First-principles data

[r²SCAN0] monoclinic ScIn2AlGa2N6 (Cm) (remark: doubtful: it includes the strain energy of another functional's geometry): mixing enthalpy with respect to Cm ScIn2Ga3N6 and Cm ScIn2Al3N6 = -1.226 meV per atom